Calculated properties

Q: What does HSE06 give for a neutral W vacancy in W3Mo3Al2 (R32) (32-atom cell)?
A: The near-Fermi-level density of states (DOS, window half-width ≈ 0.4 eV) is 0.392 states/eV per atom.

Task: estimate the BEEF-vdW result for a (100)-oriented surface of MoFePtNi (#119) (5.4-Å-thick slab).
Answer: magnetic moment 0.69 Bohr magnetons per atom